Task: estimate the HSE06 hybrid DFT result for Ge on Si's site near the interface of SiO2 on Si0.75Ge0.25(110) strained to Si (1.1 Å deep in the a-SiO2 layer measured from interface 1, bonded to 4 O) (remark: one site in one model; shallow levels aren't counted).
Answer: stable charge state across the Si0.75Ge0.25 band gap 0.00 e